{"compound": "hafnium zirconium oxide HfZrO4", "space_group": "Pc, no. 7", "system": "vacancy-Sc pair (V_O–Sc_Hf), polar orthorhombic phase, Hf and Zr in alternate (001) planes, charge +2, spin 1/2, on the O site with 2 Hf and 1 Zr at a mean 2.11 Å, about C1 symmetry, nucleus: Sc with 6 O at 2.05 to 2.24 Å, part of the defect, 2.24 Å from the atom with the most spin", "method": "PBEsol on HSE06 geometries", "spin-up minus spin-down electron count in the atom's Voronoi cell [electrons]": -0.008}
{"compound": "zinc-blende GaP", "space_group": "F-43m, no. 216", "system": "Ru-on-Ga substitution (Ru_Ga), charge -1, spin 1, about C3v symmetry, nucleus: P with 1 Ru at 2.30 Å and 3 Ga at 2.33 to 2.37 Å, 2.3 Å from the atom with the most spin, mean of 3 alike", "method": "DD-PBE0 on HSE06 geometries", "remark": "the ground state is unsure", "spin-up minus spin-down electron count in the atom's Voronoi cell [electrons]": 0.126}
{"compound": "monoclinic HfO2", "system": "H-W pair (H_i–W_Hf), charge 0, spin 1/2, about C1 symmetry, nucleus: Hf with 7 O at 2.04 to 2.25 Å, 3.31 Å from the atom with the most spin", "method": "PBEsol on HSE06 geometries", "spin-up minus spin-down electron count in the atom's Voronoi cell [electrons]": 0.002}
{"compound": "3C-SiC", "space_group": "F-43m", "system": "Pt on Si's site, 3C polytype, charge +1, spin 1/2, about C1 symmetry, nucleus: Si with 4 C at 1.88 Å, 3.15 Å from the atom with the most spin", "method": "HSE06", "spin-up minus spin-down electron count in the atom's Voronoi cell [electrons]": 0.018, "s-projected spin magnetization within the atom's PAW sphere [electrons]": 0.001, "Np↑ − Np↓ in the atom's PAW sphere [electrons]": 0.003, "Nd↑ − Nd↓ in the atom's PAW sphere [electrons]": 0.005}
{"compound": "diamond cubic Si", "system": "Zn-Pt pair (Zn_Si–Pt_Si), charge -1, spin 1/2, about Cs symmetry, nucleus: Pt with 3 Si at 2.32 to 2.34 Å and 1 Zn at 2.54 Å, part of the defect and with the most spin", "method": "r2SCAN on HSE06 geometries", "remark": "sensitive to the k-mesh", "spin-up minus spin-down electron count in the atom's Voronoi cell [electrons]": 0.209}
{"compound": "rutile TiO2", "space_group": "P42/mnm, no. 136", "system": "Pd-on-Ti substitution (Pd_Ti), charge -2, spin 1, about D2h symmetry, nucleus: Ti with 6 O at 1.86 to 2.00 Å, 3.57 Å from the atom with the most spin, mean of 4 alike", "method": "PBEsol on HSE06 geometries", "spin-up minus spin-down electron count in the atom's Voronoi cell [electrons]": 0.043}
{"compound": "beta-Si3N4", "system": "Hf-C pair (Hf_Si–C_Si), charge -1, spin 1/2, about Cs symmetry, nucleus: Si with 4 N at 1.73 to 1.78 Å, 2.89 Å from the atom with the most spin, mean of 2 alike", "method": "HSE06", "spin-up minus spin-down electron count in the atom's Voronoi cell [electrons]": 0.023, "s-projected spin magnetization within the atom's PAW sphere [electrons]": 0.005, "Np↑ − Np↓ in the atom's PAW sphere [electrons]": 0.008, "Nd↑ − Nd↓ in the atom's PAW sphere [electrons]": 0.004}